SrTcO3 (space group C2/m) by PBEsol (remark: without LO-TO splitting) -> highest optical phonon frequency at Γ 788 cm^-1
IrCu (space group P4/nmm) by PBEsol (remark: without LO-TO splitting) -> highest optical phonon frequency at Γ 246 cm^-1
Mg2LaPt (space group Cmcm) by PBEsol (remark: without LO-TO splitting) -> highest optical phonon frequency at Γ 257 cm^-1
CdZn3O4 (space group I-42m) by SevenNet-l3i5 (machine-learned potential) (remark: without LO-TO splitting) -> highest optical phonon frequency at Γ 508 cm^-1